DFT results

compound; symmetry; case; method; remark; result
BaIn₂; Imma; -; DFT (r2SCAN); doubtful; "λ 0.180; electronic mean free path ℓ at 300 K 14.72 nm"
InAl₃Sb₂As₂; Cm; +1.6% equibiaxial strain in (010), other strain components zero; TASK; -; calculated min. direct gap 1.026 eV
In₃GaN₂As₂; Cm; -0.5% biaxial strain parallel to (010); PET-MAD-S 1.6+D3(BJ) (machine-learned potential); without LO-TO splitting; highest Γ-point phonon frequency 547 1/cm
Zn₂GaAl₂; P3̄m1; -; DFT (r2SCAN); -; c-axis resistivity scaling figure of merit (ρ0λ) 6.006 10⁻¹⁶ Ω m²